an O vacancy with added NH near the interface of amorphous Al2O3 on bixbyite In2O3(001), 0.1 Å into the amorphous Al2O3 from interface 1 / TASK (remark: one site in one model; shallow levels aren't counted) / stable charge state with the Fermi level at the valence band maximum of bixbyite In2O3 1 e / equilibrium charge state (E_F at the CBM of bixbyite-type In2O3) 0.00 e